Calculated properties

* C4H6BF4LiO2 (P2_12_12_1): r2SCAN+rVV10 O 2p PDOS per atom integrated over occupied states 4.6, occupied O 2p band center relative to the valence band maximum -2.99 eV, F 2p PDOS per atom integrated over occupied states 5.6, occupied F 2p band center relative to the valence band maximum -3.94 eV
* Ba5Al5Ge (P-6m2): DFT (r2SCAN) Ge 4p PDOS per atom integrated over occupied states 4.1, mean energy of the filled germanium 4p states measured from the Fermi level -0.77 eV
* Li3Mg2BrO6 (C2/m): DFT (r2SCAN) ΔE(VB1–VB2) 1.31 eV
* MgCrPt6 (P4/mmm): DFT (r2SCAN) Vzz at the Mg nucleus 0.08 ×10²¹ V/m², EFG asymmetry parameter η at the Mg site 0.00, absolute value of eQV_zz/h at the magnesium nucleus 0.395 MHz, highest NQR transition frequency for Mg 0.119 MHz
* BaWO4 (Cmcm): hybrid DFT (HSE06) calculated electronic band gap 3.5 eV
* Ba2CeNbO6 (I4/m): hybrid DFT (HSE06) calculated electronic band gap 2.0 eV
* RbAmSe2 (R-3m): r2SCAN+rVV10 total magnetic moment per atom 1.5 μ_B/atom
* HfNi15Zn4 (P4/mmm): DFT (r2SCAN) average net Bader charge per Hf atom 1.58 e, average net Bader charge per Ni atom -0.19 e, average net Bader charge per Zn atom 0.31 e
* YCoPdSi2 (I-4m2): DFT (r2SCAN) Vzz at the Pd nucleus 0.44 ×10²¹ V/m², EFG asymmetry parameter η at the Pd site 0.10, absolute value of eQV_zz/h at the palladium nucleus 6.98 MHz, highest NQR transition frequency for Pd 2.09 MHz, Vzz at the Si nucleus 1.43 ×10²¹ V/m², EFG asymmetry parameter η at the Si site 0.02
* SrP2O6 (C2/c): r2SCAN with spin–orbit coupling spin-orbit-induced spin splitting in the valence band 0.00 meV, linear-in-k valence-band spin-splitting parameter 0.00 eV Å, spin splitting of the conduction band 0.00 meV, spin-splitting strength α in the conduction band 0.00 eV Å
* Mn2CrTiTe6 (R3): r2SCAN+rVV10 unsigned on-site spin magnetic moment (Mn, w/ SOC) 4.13 μB, unsigned on-site spin magnetic moment (Cr, w/ SOC) 3.35 μB, unsigned on-site spin magnetic moment (Ti, w/ SOC) 0.77 μB, total spin moment M_spin with spin–orbit coupling (SOC) 12.13 μB per formula unit
* Sr3(Se2O5)(SeO3)Cl2 (Pnma): DFT (r2SCAN) average net Bader charge per Sr atom 1.69 e, average net Bader charge per Se atom 2.05 e, average net Bader charge per Cl atom -0.81 e, average net Bader charge per O atom -1.20 e
* CsPmMo2O8 (P-3m1): DFT (r2SCAN) me* (DOS) 2.5 mₑ, CB effective density of states at 300 K 9.9e+19 cm⁻³, spacing of the two lowest CBs 0.00 eV, effective mass of holes 5.2 mₑ, mh* (DOS) 12 mₑ, effective valence band density of states (300 K) 1.1e+21 cm⁻³
* Hf3ZrNb8 (R3m): DFT (r2SCAN) N(EF) 1.89 per eV per atom
* MnN2F2 (C2/m): r2SCAN+rVV10 ΔE_hull 70 meV atom⁻¹, cohesive energy (E_coh) 4.66 eV atom⁻¹, density 2.77 g/cm^3
* Mg2MoO4(SeO3) (P21): DFT (r2SCAN) Pugh's ductility index (B/G) 1.88, longitudinal sound velocity vL 4.98 km/s, transverse sound velocity 2.78 km/s, mean acoustic wave velocity 3.09 km/s, Debye characteristic temperature 383 K, lower limit of lattice thermal conductivity 1.0 W m⁻¹ K⁻¹
* Na4CuAgP2 (C2/m): DFT (r2SCAN) cell volume per atom 20 A^3/atom
* Ca10Sn6F (I-42m): DFT (r2SCAN) average net Bader charge per Ca atom 1.36 e, average net Bader charge per Sn atom -2.11 e, average net Bader charge per F atom -0.92 e
* RbLiZrSe3 (P2_1/m): r2SCAN+rVV10 Rb 4p PDOS per atom integrated over occupied states 6.0, occupied Rb 4p band center relative to the valence band maximum -10.55 eV, Zr 4d PDOS per atom integrated over occupied states 2.6, Se 4p PDOS per atom integrated over occupied states 4.9, occupied Se 4p band center relative to the valence band maximum -1.86 eV
* Rb2KCdF5 (Immm): r2SCAN shifted to the HSE06 gap E_onset (direct absorption, α = 1/μm) 7.00 eV, calculated onset–gap separation (E_onset − E_gap) 0.98 eV, E_onset (direct absorption, α = 10/μm) 7.66 eV, direct optical absorption coefficient α at λ = 589 nm 0.00 per μm, η_max of an ideal 0.5 μm thick solar cell (direct transitions only) 0.0 %
* Li2PuAt6 (P-31m): r2SCAN+rVV10 cell volume per atom 38 A^3/atom
* CaPt3Si2 (C2/m): DFT (r2SCAN) spectral width of the hyperbolic regime 0.00 eV, average imaginary part of the interband relative permittivity (800–2500 nm) 41
* ZrPt5Cu2 (I4/mmm): DFT (r2SCAN) formation enthalpy -0.6 eV atom⁻¹
* Tl2MnU2Se6 (C2/m): hybrid DFT (HSE06) calculated electronic band gap 1.8 eV